We ran DFT-r2SCAN on MgCdSeS (space group Pmm2) and found that its calculated smallest valence-to-conduction band gap at the same k-point is 1.586 eV.
When Sc6Ga2C (space group Fm-3m) is calculated with PET-OMAD-S (machine-learned potential), the longitudinal sound velocity vl (polycrystalline) is 5.936 km s⁻¹, the isotropic aggregate VS is 3.598 km s⁻¹ and the Debye characteristic temperature from elastic data is 445.0 K.
We ran DFT-r2SCAN on Ag2AuIn (space group P4/mmm) and found that its stiffness matrix element C13 is 83.43 GPa, its stiffness matrix element C33 is 118.7 GPa, its stiffness matrix element C44 is 28.31 GPa and its ν (Hill average) is 0.402.
When BaAgIn2Ge (space group Imm2) is calculated with DFT-HSE06 (remark: without LO-TO splitting), the highest optical phonon frequency at Γ is 186 1/cm.